When one impact of a neutral 25 eV Ar atom on bare Al2O3(0001) in the α phase (incident along the normal, aimed at a point 0.1 Å from the highest Al atom, on a line that passes 0.10 Å from Al at the top and 1.61 Å from O 0.1 Å below the top, slab at 0 K, depths below the host's highest atom, negative above it) is calculated with r²SCAN molecular dynamics (remark: one trajectory, not a mean), the E_kin,slab(t = 87.6 fs) is 8.55 eV, the E_kin,slab(t = 108.6 fs) is 7.04 eV, the E_kin,slab(t = 129.6 fs) is 7.13 eV, the E_kin,slab(t = 150.6 fs) is 7.76 eV, the E_kin,slab(t = 171.6 fs) is 5.66 eV and the E_kin,slab(t = 213.6 fs) is 5.12 eV.
When O3 on CO-precovered Rh(111) (9.9 CO/nm²) (1.01 nm² cell) is calculated with rev-vdW-DF2 (remark: it may split as it lands), the nearest-neighbour O_ads–Rh_surf distance is 1.99 angstrom and the largest O-O bond length inside the adsorbate is 1.44 angstrom.
We ran r²SCAN with a full core hole on an O atom (of a hydroxyl; neighbours Ga at 1.87 Å (which has 4 O), Ga at 2.26 Å (5 O), In at 2.32 Å (6 O); H at 0.993 Å; 0.99 Å from the defect) at interstitial H (charge +1; as a hydroxyl; nearest metals Zn at 2.3 Å, Zn at 2.4 Å, Ga at 2.4 Å, Ga at 2.5 Å and In at 3.0 Å) in amorphous phase of In-Ga-Zn-O with 2:3:1 cation stoichiometry (1 eV broadening, energy scale calibrated to ZnO's measured peak) (remark: not checked against measurements; a learned potential made the glass) and found that its O K-edge XANES peak height (absolute cross section, peak 1 of 2) is 0.85 Mb and its X-ray absorption cross-section σ at the 2nd of 2 O K-edge peaks is 1.29 Mb.
When the zinc sulfide ZnS (space group F-43m, no. 216) (in tension along [100], other stresses relaxed) is calculated with RPBE (remark: not checked against measurements; in r2SCAN an instability sets in before the peak), the engineering strain at the peak of the tensile stress–strain curve is 50 %.